DFT results

When FeInF6 (space group Imma, No. 74) is calculated with r²SCAN+U, the net magnetic moment is 0.00 μB per atom.
We ran GGA-PBE on DyPdSn2 (space group Cmcm, No. 63) (remark: 4f moments left out) and found that its net magnetic moment is 0.00 μB per atom.
We ran r²SCAN+rVV10 on MgS4 (space group C2, No. 5) and found that its net magnetic moment is 0.00 μB per atom.
When TlCdO2Cl (space group R-3m, No. 166) is calculated with rev-vdW-DF2, the net magnetic moment is 0.00 μB per atom.
We ran r²SCAN on Nb2Au (space group I4/mmm, No. 139) and found that its net magnetic moment is 0.00 μB per atom.
We ran r²SCAN on NbNiPt (space group I4mm, No. 107) and found that its net magnetic moment is 0.00 μB per atom.
When CsRb2InF6 (space group Pc, No. 7) is calculated with r²SCAN, the net magnetic moment is 0.00 μB per atom.
We ran r²SCAN+D4 on bismuth sulfide iodide (BiSI) (space group C2/m, No. 12) and found that its net magnetic moment is 0.00 μB per atom.
We ran r²SCAN on YNiB4 (space group Cmmm, No. 65) and found that its net magnetic moment is 0.00 μB per atom.
When Ca7Fe2O10 (space group R-3m) is calculated with r²SCAN, the net magnetic moment is 0.00 μB per atom.
We ran r²SCAN+rVV10 on Ba2ThP2S (space group P-3m1, No. 164) and found that its net magnetic moment is 0.00 μB per atom.
When KSb2Cl7 (space group Ima2, No. 46) is calculated with r²SCAN+rVV10, the net magnetic moment is 0.00 μB per atom.
When Eu3SiO5 (P4/ncc) is measured, the saturation moment per atom is 2.23 μB (0 K). When Eu3SiO5 (space group P6_3mc, No. 186) is calculated with r²SCAN, the net magnetic moment is 2.33 μB per atom.
When K2LiCrCl6 (space group P-3m1, No. 164) is calculated with r²SCAN+U, the net magnetic moment is 0.00 μB per atom.
When LiCaP (space group P-62m, No. 189) is calculated with GGA-PBE, the net magnetic moment is 0.00 μB per atom.
When Ta4Co3 (space group I-43d, No. 220) is calculated with GGA-PBE, the net magnetic moment is 0.00 μB per atom.